Calculated properties

## shorted Hf0.5Zr0.5O2 FeCAP (Pca21 phase, (001) orientation) with RuAl(110) on both sides, 8 cation planes thick, ordered alloy, CsCl-type RuAl strained to fit the film, abrupt single-domain model, polarization counted from cubic fluorite, with 1/2 O removed for each outermost cation at its top interface, at the bottom electrode
PBEsol with a finer k-mesh on r²SCAN+rVV10 geometries results
remark: the same calculation in r2SCAN+rVV10 missed its lab check; includes any change in the interface's bonding
switching-induced shift of the electron injection barrier (P away from minus toward the electrode): -0.13 eV